Simulation summary

Calculations on CrCo2Te4 [C2/m] with HSE06 hybrid DFT yield a net magnetic moment μ of 0.62 μB/atom.
Calculations on Fe8Co3Pt2Ni3 [Amm2] (-0.8% biaxial strain in the (100) plane) with r2SCAN meta-GGA yield a net magnetic moment μ of 1.92 μB/atom.
Calculations on Ni3Ag2Cu2 [C2/m] with DFT (PBEsol) yield a net magnetic moment μ of 0.16 μB/atom.
Calculations on LuVO3 perovskite with DFT (PBEsol) yield a net magnetic moment μ of 0.40 μB/atom.
Calculations on Ni4Cu2InGa [I4/mmm] (on the lattice of Pt4Cu2InGa) with r2SCAN meta-GGA yield a net magnetic moment μ of 0.00 μB/atom.
With r2SCAN meta-GGA, we obtain for BaLaMnRuO6 [I-4] a net magnetic moment μ of 0.61 μB/atom.
Calculations on FeCo4Pt [P6/mmm] with DFT (PBEsol) yield a net magnetic moment μ of 1.62 μB/atom.
Calculations on La2Mn2CGa2 [C2/m] with AM05 yield a net magnetic moment μ of 0.42 μB/atom.
Calculations on Sr2CuTeO6 [I4/m] with r2SCAN+rVV10 yield a net magnetic moment μ of 0.10 μB/atom.
With r2SCAN meta-GGA, we obtain for Cd3Dy [I4/mmm] (-2.4% uniaxial strain along [110]) a net magnetic moment μ of 0.00 μB/atom.
Calculations on LiGaMn2O6 [R3] (spins ferromagnetic) with LMBJ yield a net magnetic moment μ of 0.60 μB/atom.
With PBEsol+SOC, we obtain for TiAg [Pm-3m] (on the lattice of TiRu) (remark: doubtful) a net magnetic moment μ of 0.37 μB/atom.
With r2SCAN meta-GGA, we obtain for CaMnAsH [P4/nmm] a net magnetic moment μ of 0.55 μB/atom.
Calculations on MnCo7 [Fm-3m] with DFT-LDA yield a net magnetic moment μ of 1.30 μB/atom.
With DFT (PBEsol), we obtain for FeNi2Ga [P4/mmm] (at 7.5 GPa) a net magnetic moment μ of 0.75 μB/atom. In the lab, FeNi2Ga (orthorhombic martensite) at ambient pressure shows a saturation moment per atom of 0.792 μB (5 K).
With r2SCAN meta-GGA, we obtain for LuY2Fe9 [R-3m] a net magnetic moment μ of 1.54 μB/atom.
Calculations on Rh5Co [P-3m1] with rVV10 yield a net magnetic moment μ of 0.34 μB/atom.
With HSE06 hybrid DFT, we obtain for MnPd8 [I4/mmm] (spins alternating (101) planes) a net magnetic moment μ of 0.25 μB/atom.
With r2SCAN+rVV10, we obtain for Co2Pd5Ni5 [C2/m] a net magnetic moment μ of 0.80 μB/atom.
Calculations on BiFeO3 [R3m] with HSE06 hybrid DFT yield a net magnetic moment μ of 1.00 μB/atom. In experiments on BiFeO3 (perovskite), the saturation moment per atom is 0.01 μB (in a saturating field, 5 K, weak ferromagnetism of canted antiferromagnet, epitaxial film, SQUID magnetometry).
Calculations on Fe5GaSi2 [I4/mmm] (on the lattice of Fe5GaGe2) with DFT-LDA yield a net magnetic moment μ of 0.36 μB/atom.
Calculations on NdPt2SiGe [I4mm] (+1.2% shear strain between [001] and [100]) with DFT (PBEsol) yield a net magnetic moment μ of 0.69 μB/atom.
Calculations on Mn2Ga3 [P-3m1] (-3.6% biaxial strain in the (0001) plane) with MS2 yield a net magnetic moment μ of 0.69 μB/atom.
With DFT (PBEsol), we obtain for Hf2TiVO8 [Pmm2] (-1.6% uniaxial strain along [010]) a net magnetic moment μ of 0.08 μB/atom.
With WC, we obtain for VFe5Cu2 [I4/mmm] (remark: doubtful) a net magnetic moment μ of 1.35 μB/atom.
With HSE06 hybrid DFT, we obtain for GeMn2F6 [P-31m] a net magnetic moment μ of 1.11 μB/atom.
Calculations on TiMn4In [F-43m] with AM05 (remark: doubtful) yield a net magnetic moment μ of 1.49 μB/atom.
Calculations on FeGaIn [Pmmm] with r2SCAN meta-GGA yield a net magnetic moment μ of 0.64 μB/atom.
Calculations on Sc6CrIr5 [Immm] (at 3 GPa) with MVS yield a net magnetic moment μ of 0.27 μB/atom.
Calculations on Ta3RhFe2Al3 [P-62m] (on the lattice of Hf3RhFe2Al3) with optB86b-vdW yield a net magnetic moment μ of 0.07 μB/atom.
Calculations on Fe7Co [I4/mmm] with DFT-LDA yield a net magnetic moment μ of 2.07 μB/atom.
With r2SCAN+rVV10, we obtain for Sr2FeMoS6 [Fm-3m] (remark: doubtful) a net magnetic moment μ of 0.36 μB/atom.